Crystal & Symmetry & System & Method & Remark & Result & measured \\
\hline
ordered RbCl$_{0.6}$Br$_{0.4}$ & No. 71 & - & DFT (PBE) & - & mean electron mass 0.40 electron masses & - \\
CaCu$_2$O$_2$ & No. 141 & applied [110]–[001] shear of +2.25% & PET-OMAD-S (machine-learned potential) & - & energy relative to the unstrained cell 0.449 meV/atom; shear stress 0.521 GPa & - \\
InAl$_3$P$_2$Sb$_2$ & No. 160 & - & DFT (PBE) & - & volume 26.7 Å³ per atom & - \\
Ca$_3$CdO$_4$ & No. 65 & uniaxially strained by -0.5% along [100] & PET-OMAD-S (machine-learned potential) & - & volume 13.3 Å³ per atom & - \\
Sn5S9Se & - & sheet, +1% biaxial strain in its plane & HSE06@PBE & - & calculated smallest direct gap 1.971 eV & - \\
CoTi & No. 221 & - & DFT (PBE) & doubtful & spin polarisation near the Fermi level 47.31 % & - \\
TaGe & No. 216 & - & DFT (PBEsol) & without LO-TO splitting & top optical phonon 243 cm⁻¹ & - \\
hexagonal zinc(II) selenide & - & biaxially strained by +1.5% in the (0001) plane & HSE06@PBE & - & calculated smallest direct gap 2.322 eV & unstrained ZnSe (wurtzite, P63mc): band gap 2.8 eV (0 K, direct) \\